Simulation summary

crystal & space group & functional & result & measured \\
\hline
ordered Mg$_{0.5}$Cd$_{0.5}$BeS$_2$ & P3m1, No. 156 & HSE & volumetric mass density 3.111 g/cm³; nearest-neighbor distance averaged over all atoms 2.227 Å; unit-cell edge length a 3.717 Å; c-axis length 12.62 Å; ⟨d⟩ from the S site to its 4 NNs 2.317 Å & - \\
AgNaAl$_2$Te$_4$ & I$\bar{4}$, No. 82 & GGA-PBEsol & volumetric mass density 4.544 g/cm³; nearest-neighbor distance averaged over all atoms 2.688 Å; unit-cell edge length a 6.582 Å; c-axis length 11.73 Å; ⟨d⟩ from the Na site to its 4 NNs 2.972 Å & - \\
In$_2$Te & P6$_3$/mmc, No. 194 & r²SCAN & volumetric mass density 6.170 g/cm³; nearest-neighbor distance averaged over all atoms 3.167 Å; unit-cell edge length a 4.455 Å; c-axis length 11.19 Å; ⟨d⟩ from the Te site to its 6 NNs 3.167 Å & In2Te (phase not stated): density = 6.47 g/cm³ \\
Ti$_6$MoCu & Pmmm, No. 47 & r²SCAN & volumetric mass density 5.763 g/cm³; nearest-neighbor distance averaged over all atoms 2.712 Å & - \\